F adsorbed on clean Si(111)-2×2 (adatom and rest-atom structure), 2.6 atoms/nm², removal of one surface atom as SiF(g), A = 1.53 nm² per surface cell | r2SCAN+rVV10 (remark: not checked against measurements; a rebuilt layer, which a real surface needn't reach; an upper bound) | minimum removal energy over the sites sampled, any ligands coming from the surface: 4.71 eV
bare beta-Ga2O3(010), reaction GaCl3(TMEDA)* + 3 H* (on O) → Ga vacancy holding 3 H + GaCl3(TMEDA)(g) (TMEDA = tetramethylethylenediamine) at a top Ga atom (originally bonded to 3 O), A = 1.37 nm² per surface cell | RPBE//r2SCAN+rVV10 (remark: not checked against measurements; a state may be metastable; the surface is metastable, as it has a lower form) | energy change on desorption of the etch product: 0.28 eV
bare rutile SnO2(110), ordered monolayer of the carboxylic acid C13H23F3O2 (R-COOH → RCOO* + H*, R = 12,12,12-trifluorododecyl, H* on a surface anion), surface density 2.33 molecules per nm², 1 in each cell | BEEF-vdW on rev-vdW-DF2 geometries (remark: not checked against measurements; sensitive to the slab's thickness) | monolayer formation energy per molecule from the uncoated substrate and the vapor (negative values favorable): -3.07 eV
Sc(Me-amd)3 adsorbed on Al/Sc-terminated Al3Sc(111) precovered with 3.4 C2H5 per nm², 2.03 nm² cell, Me-amd: N,N'-dimethylacetamidinate | rev-vdW-DF2 | shortest Sc-Al distance (adsorbate Sc, surface Al): 2.96 Å | shortest adsorbate-surface Sc-Sc bond length: 3.47 Å | shortest N-Sc distance (adsorbate N, surface Sc): 2.28 Å | shortest N-Al distance (adsorbate N, surface Al): 2.05 Å | maximum Sc-N bond length within the adsorbate: 2.44 Å | maximum C-N bond length within the adsorbate: 1.47 Å
α-quartz SiO2(10-10) with 7.6 vicinal silanols per nm², after adsorbing 1.5 HCl per nm², A = 1.31 nm² per surface cell | r2SCAN+rVV10 | shift of the vacuum level from the unmodified surface, relative to the potential deep in the slab: 0.05 eV
Al3Ir (P6_3/mmc), substrate-free layer, 1.93 nm thick, parallel to the (0001) plane, 15 atomic planes thick, aluminum outermost on each side, initially 1.32 Å from the aluminum–iridium plane beneath | r2SCAN (remark: this method missed its lab check on elements' work functions; magnetic here, unlike the bulk, perhaps spuriously) | WF: 3.87 eV
GaAs (gallium(III) arsenide), Sn–vacancy defect pair (Sn_Ga–V_Ga), overall spin moment 1 μB when the defect charge is -1, 0 μB when it is -2 | DD-r2SCAN (remark: from an extrapolated curve; such barriers missed their lab check, and real ones can be far lower) | classical electron capture barrier at charge -1 from the configuration coordinate diagram: 0.25 eV | ΔEb for e⁻ capture (Marcus), initial charge state -1: 0.60 eV | non-radiative hole-capture barrier by Marcus theory, starting from charge state -2: 0.19 eV
monoclinic hafnium dioxide (P2_1/c), In–Ta defect pair (In_Hf–Ta_Hf), charge -1, spin 1/2, about C1 symmetry, nucleus: Hf with 7 O at 2.05 to 2.25 Å, 3.43 Å from the atom with the most spin | PBEsol on HSE06 geometries | Voronoi spin population of the atom: 0.018 electrons
the reaction NH3* → NH2* + H* on Ru(0001) precovered with 1.3 hfac per nm², 1.59 nm² cell, hfac: hexafluoroacetylacetonate | r2SCAN+rVV10//rev-vdW-DF2 (remark: the same calculation in rev-vdW-DF2 missed its lab check on clean surfaces' barriers) | energy barrier for the surface reaction from the adsorbed initial state: 1.67 eV | transition-state energy relative to the separately adsorbed products: 1.48 eV
Be-doped 4H-SiC (P6₃mc, 1.3×10²¹ cm⁻³, 2.78% of C sites substituted), ordered array of neutral impurities on quasi-cubic (k) sites, 4 nearest-neighbor Si, pure host's r2SCAN lattice, local symmetry 3m, spin-orbit coupling neglected | TASK on r2SCAN geometries (remark: not checked against measurements; another form is close in energy, and other methods may prefer it) | mag. moment/dopant: 2 μ_B | local magnetic moment of Be: 0.43 μ_B | moment carried by the atoms neighbouring beryllium: 0.42 μ_B
near-interface V_O–N defect at Al2O3 on the cation-terminated In0.5Ga0.5As(001) surface, 0.1 Å beneath interface 1 in In0.5Ga0.5As, upper cation-terminated (001) In0.5Ga0.5As–Al2O3 interface | HSE06 (remark: one site in one model; includes a wider rearrangement of the stack; not checked against measurements) | passivation reaction energy Er (products minus reactants) using N2 molecules as the reference, with the Fermi level halfway between the In0.5Ga0.5As band edges: 0.91 eV | passivation energy ΔE_pass with NH3 as precursor and 3/2 H2 as by-product (negative = exothermic), EF at midgap of In0.5Ga0.5As: 2.03 eV
4H-carborundum (P6_3mc), Si–Ti defect pair (Si_C–Ti_Si), 4H polytype, charge -1, spin 1/2, on the quasi-cubic site of C and the quasi-cubic site of Si, about Cs symmetry, nucleus: Ti with 4 C at 1.98 to 2.36 Å and 3 Si at 2.35 to 2.64 Å, part of the defect and with the most spin | HSE06 (remark: transition-metal guests' couplings missed their lab check; much of the isotropic part may be the PAW potential's error; the orbital term is left out, and may be large) | ⁴⁷Ti principal hyperfine coupling constant (smallest in magnitude): 12.1 MHz | ⁴⁷Ti hyperfine matrix eigenvalue with the second-largest absolute value: 12.4 MHz | ⁴⁷Ti hyperfine matrix eigenvalue with the largest absolute value: 41.6 MHz | core-polarization contribution to the ⁴⁷Ti isotropic hyperfine coupling: 35.5 MHz
one Cl atom on freestanding graphene with a di-vacancy, where the atom lands | HSE06-D3(BJ) on r2SCAN+rVV10 geometries (remark: the spin state depends on the k-mesh) | M_tot (spin): 1 μ_B
Y,Nb-codoped polar orthorhombic ZrO2 (Pca2₁) with 6.25% Y and 6.25% Nb on the cation sites, +2% biaxially strained (001) film, disorder represented by a single Zr28Y2Nb2O64 SQS, concerted polarization flip, polar and spacer layers exchanging roles | LDA (remark: the same calculation in r2SCAN+rVV10 missed its lab check; real films switch at far lower fields) | ideal coercive field from the steepest point of the switching energy profile, forward: 23.0 MV/cm | intrinsic Ec from the steepest slope of the path (backward): 27.6 MV/cm
SiBr3CH3* dissociation to SiBr2CH3* and Br* on Mo/Si-terminated t-MoSi2(110) | harmonic transition-state theory on RPBE//rev-vdW-DF2 (remark: further bonds break past the saddle) | log10 k_fwd (s⁻¹) at 200 °C: 8.6 | log10 k_fwd (s⁻¹) at 300 °C: 9.3 | log10 k_fwd (s⁻¹) at 400 °C: 9.8 | log10 of the reverse reaction rate per site in s⁻¹ at unit coverages and 300 °C: 4.2 | base-10 logarithm of the reactive sticking coefficient at 300 °C: -2.0
GaN (gallium(III) nitride), In–vacancy defect pair (In_Ga–V_N), most stable geometry for each charge state | HSE06 (remark: not checked against measurements) | lowest principal value of the defect elastic dipole, q = +1, Fermi energy at the valence-band maximum (expansion positive): 3.3 eV | P2 (principal elastic dipole components ordered P1 ≤ P2 ≤ P3, positive = expansive), q = +1, EF = E_VBM: 6.7 eV | P_max(q = +1, EF = E_VBM), largest eigenvalue of the elastic dipole tensor (positive = expansion): 7.7 eV